Calculated properties

According to HSE06 hybrid DFT, LaFeGeH [P4/nmm] has a theoretical energy band gap of 0.29 eV.
At the r2SCAN meta-GGA level, La₆Ru₂In [C2/m] shows a theoretical energy band gap of 0.00 eV.
At the HSE06 hybrid DFT level, Y₂HfO₅ [Pnma] shows a theoretical energy band gap of 5.29 eV.
At the r2SCAN meta-GGA level, Ta₃MnRu₄ [Pmmm] shows a theoretical energy band gap of 0.00 eV.
According to HSE06 hybrid DFT, CoScO₃ perovskite has a theoretical energy band gap of 3.36 eV.
According to r2SCAN meta-GGA, Ba₃CaNi [Pm-3m] has a theoretical energy band gap of 0.00 eV.
At the HSE06 hybrid DFT level, Cu₆NbWTe₈ [P-4m2] shows a theoretical energy band gap of 0.00 eV.
At the HSE06 hybrid DFT level, Ag₂AlBS₄ [I-4] shows a theoretical energy band gap of 3.23 eV.
According to r2SCAN+rVV10, CsSr₂YBr₈ [P2/m] has a theoretical energy band gap of 4.03 eV.
According to HSE06 hybrid DFT, Pb2V2O5(SeO3)2 [P-1] has a theoretical energy band gap of 3.66 eV. Experimentally, Pb2V2O5(SeO3)2 (triclinic) has a band gap of 2.39 eV.
At the r2SCAN+rVV10 level, C₂₂H₂₂Cl₂CuN₂O₈S₂ [P-1] shows a theoretical energy band gap of 1.34 eV.
At the HSE06 hybrid DFT level, Y₂S₃ [Ia-3] shows a theoretical energy band gap of 3.14 eV. Experimentally, Y2S3 (monoclinic, P21/m) has a band gap of 2.58 eV.
At the HSE06 hybrid DFT level, CaBi₂F₁₂ [P-1] shows a theoretical energy band gap of 4.99 eV.
According to r2SCAN meta-GGA, PdRuO₄ [Cmmm] has a theoretical energy band gap of 0.00 eV.
According to HSE06 hybrid DFT, Cs2RbInF6 [Fm-3m] has a theoretical energy band gap of 7.56 eV.
According to r2SCAN meta-GGA, K₃BeF₅ [I4/mcm] has a theoretical energy band gap of 7.34 eV.
According to HSE06 hybrid DFT, C8H7BrO4 [P21/c] has a theoretical energy band gap of 2.95 eV.
According to HSE06 hybrid DFT, Pb₂Bi₂O₇ [Cm] has a theoretical energy band gap of 1.76 eV.
At the HSE06 hybrid DFT level, YScO₃ [R-3] shows a theoretical energy band gap of 6.21 eV. Experiment gives YScO3 (phase not stated) a band gap of 5.8 eV (film, co-sputtered on Ge).
At the HSE06 hybrid DFT level, monoclinic tridymite (SiO₂) [Cc] shows a theoretical energy band gap of 7.52 eV. In the lab, SiO2 (phase not stated) shows a band gap of 9.0 eV (300 K).
At the r2SCAN meta-GGA level, LaIn2Ge [P4mm] shows a theoretical energy band gap of 0.00 eV.
At the r2SCAN meta-GGA level, Nb₁₂RhAu₃ [Pmmm] shows a theoretical energy band gap of 0.00 eV.
At the HSE06 hybrid DFT level, TmWO4Br [P-1] (remark: 4f levels left out) shows a theoretical energy band gap of 3.67 eV.
According to HSE06 hybrid DFT, Dy2(SO3)2(SO4)·2H2O [C2/c] (remark: 4f levels left out) has a theoretical energy band gap of 6.81 eV.
According to r2SCAN+rVV10, IrPdBi₆ [R-3] has a theoretical energy band gap of 0.00 eV.
At the HSE06 hybrid DFT level, La₂NiGeO₆ [P2₁/c] shows a theoretical energy band gap of 4.76 eV.
At the HSE06 hybrid DFT level, PbLaFe2O6 [Imm2] shows a theoretical energy band gap of 0.00 eV.
According to r2SCAN meta-GGA, BaSr3Pd [Pm-3m] has a theoretical energy band gap of 0.00 eV.
According to r2SCAN+rVV10, BiAsO₃ [P2₁/c] has a theoretical energy band gap of 2.96 eV.
According to HSE06 hybrid DFT, CsPdP2O7 [C2] has a theoretical energy band gap of 2.41 eV.
At the HSE06 hybrid DFT level, LiEuUF₈ [I-4] shows a theoretical energy band gap of 1.00 eV.
At the HSE06 hybrid DFT level, LiCa₂ScTe₄ [P2/m] shows a theoretical energy band gap of 1.17 eV.